When Na2SnF6 (sodium hexafluorostannate) (P4_2/mnm, #136) is calculated with r²SCAN+rVV10, the ΔEf is -2.97 eV atom⁻¹.

When Tl2AcBa (Amm2, #38) (non-spin-polarized) is calculated with r²SCAN, the ΔEf is -0.47 eV atom⁻¹.